At the r2SCAN+rVV10 level, a freestanding (-111)-oriented monoclinic ZrO<sub>2</sub> (P21/c) thin film with a thickness of 3 cation layers (bare) (remark: not checked against measurements) shows an average nearest-neighbour bond length in cation plane 1 counted inwards from the surface (mean of upper and lower faces) of 2.122 Å and an average nearest-neighbour bond length in cation plane 2 counted inwards from the surface (mean of upper and lower faces) of 2.144 Å.

At the r2SCAN+rVV10 level, an isolated slab with 8 metal-atom layers built from bulk P42/nmc HfO<sub>2</sub> in the (112) orientation (indexed on a 3.6 × 3.6 × 5.2 Å cell, 2×1 cell, bare) (remark: not checked against measurements; it may have no barrier to the lower form; only metastable) shows an average nearest-neighbour bond length in cation plane 1 counted inwards from the surface (mean of upper and lower faces) of 2.079 Å, an average nearest-neighbour bond length in cation plane 2 counted inwards from the surface (mean of upper and lower faces) of 2.109 Å, an average nearest-neighbour bond length in cation plane 3 counted inwards from the surface (mean of upper and lower faces) of 2.159 Å and an average nearest-neighbour bond length in cation plane 4 counted inwards from the surface (mean of upper and lower faces) of 2.135 Å.

According to r2SCAN+rVV10, a freestanding (-101)-oriented monoclinic Hf<sub>0.5</sub>Zr<sub>0.5</sub>O<sub>2</sub> (P21/c) thin film with a thickness of 8 cation layers (Hf and Zr in alternate planes, with 3 HCl taken up on each face per 35 Å² cell) (remark: not checked against measurements) has an average nearest-neighbour bond length in cation plane 1 counted inwards from the surface (mean of upper and lower faces) of 2.240 Å, an average nearest-neighbour bond length in cation plane 2 counted inwards from the surface (mean of upper and lower faces) of 2.126 Å, an average nearest-neighbour bond length in cation plane 3 counted inwards from the surface (mean of upper and lower faces) of 2.129 Å and an average nearest-neighbour bond length in cation plane 4 counted inwards from the surface (mean of upper and lower faces) of 2.131 Å.